Simulation summary

Crystal & System & Theory & Remark & Result \\
\hline
the aqueous cleavage of the Si-N bond of Si(NH2)3-NHSi(CH3)3 (a cluster model of SiCN) by acid hydrolysis with H3O⁺ & 3 further explicit waters, etchant at 1 mol/L, associative path & ωB97M-V/SMD//B3LYP-D4 & this method missed its lab check; in ωB97M-V/SMD it lies below a neighboring minimum, so is no barrier from that side & ΔG(isolated reactants → H-transfer TS4) at 25 °C -38.2 kJ mol⁻¹ \\
aqueous cleavage of the Si-O bond of SiF3-OB(OH)3⁻ (a cluster model of borosilicate glass) by HF with H3O⁺ & 3 extra explicit H2O, [preassociated etchant] = 1 M, associative mechanism & PBE0-D3(BJ)/SMD//B3LYP-D4 & this method missed its lab check & ΔG(isolated reactants → H-transfer TS4) at 25 °C -28.5 kJ mol⁻¹; G(INT4, adduct) − G(separated reactants) at 25 °C -28.4 kJ mol⁻¹; free-energy difference at 25 °C (fifth transition state, with Si–O cleavage, minus separated reactants) -15.3 kJ mol⁻¹; relative Gibbs energy of the post-reaction complex (25 °C, separated reactants as zero) -35.5 kJ mol⁻¹ \\